Simulation summary

formula; space group; system; method; remark; result
CaNbVO₆; Cm; +3% shear, axes [010] and [100]; WC; doubtful; mean electron mass 2.49 m_e
In₅GaAs₂Sb₄; Cm; -0.5% (010) biaxial strain; GGA-PBEsol; -; volume 31 Å³/atom
Co2Ni3Al3; Amm2; -; optB88-vdW; -; "density of states within about 0.2 eV of the Fermi level 0.689 states/eV per atom; spin polarisation near the Fermi level -50.04 %; largest spin moment on one atom 0.689 μB"
Ag12CuAu; Cmmm; +1% uniaxial strain along [100]; TASK; -; density of states within about 0.4 eV of the Fermi level 0.234 states/eV per atom
HgAlSbSe; R3m; -; PBEsol+U; -; volume 29 Å³/atom
Ba₄Bi₂S; I4/mmm; -; MACE-MPA-0+D3(BJ) (machine-learned potential); -; energy of formation -1.2 eV/atom
LaLu₂TaO₇; Cmcm; -; HSE06+BSE; doubtful; "binding energy of the lowest direct exciton 0.823 eV; energy of the lowest bright exciton 4.625 eV; refractive index at 589 nm with excitons 2.092"
BaIrPbO₆; P312; -; GGA-PBEsol; -; "density of states within about 0.2 eV of the Fermi level 0.652 states/eV per atom; spin polarisation near the Fermi level 32.90 %; largest spin moment on one atom 0.469 μB"
KScBi₂O₆; R3; R3 configuration, 50% heteroatomic pairs; SevenNet-l3i5 (machine-learned potential); -; energy of formation -1.7 eV/atom
V₃GaC; Cmcm; pressure: 3 GPa; optB88-vdW; -; density of states within about 0.2 eV of the Fermi level 0.619 states/eV per atom
C₆H₁₀N₂O₄; Ibam; pressure: 8 GPa; HSE06+D3; -; computed smallest direct gap 2.337 eV
SrAgSb; P6̄m2; cell parameters taken from BaAgSb; HSE; -; computed band gap 0.3 eV
Ta4ZnPbC2; P-6m2; -; PET-OMAD-S (machine-learned potential); -; "elastic constant C44 67.96 GPa; Poisson's ratio (Hill average) 0.314; longitudinal speed of sound in a polycrystal 4.295 km/s; transverse speed of sound in a polycrystal 2.236 km/s; elastic Debye temperature 302.4 K"
La6FeCoSn2; I4mm; -3% uniaxial strain along [100]; mBEEF; -; density of states within about 0.2 eV of the Fermi level 0.578 states/eV per atom
Hg₂SiSe₄; I4̄2m; cell parameters taken from Hg₂SiS₄; r²SCAN; -; "elastic constant C33 61.44 GPa; elastic constant C44 18.40 GPa; Poisson's ratio (Hill average) 0.397; longitudinal speed of sound in a polycrystal 3.168 km/s; transverse speed of sound in a polycrystal 1.310 km/s; elastic Debye temperature 151.2 K"
KrF₂; Fm3̄m; -; r2SCAN+D3(BJ); -; "density of states within about 0.2 eV of the Fermi level 3.044 states/eV per atom; mean Fermi velocity 0.912 10⁵ m/s; energy relative to the P42/mnm structure 829.8 meV/atom"